Computed values

Within r2SCAN+U, PdCrSbO6 (P42nm) is found to have a Pugh's ratio B/G of 2.48, a speed of sound (longitudinal) of 7.29 km/s, a S-wave velocity VS of 3.73 km/s, a mean sound speed of 4.18 km/s, a T_Debye of 564 K and a minimum lattice thermal conductivity of 1.7 W/mK.

TlPuO2(CO3) (P63/mmc) was studied in r2SCAN, where its volume per atom equals 15.0 A^3/atom.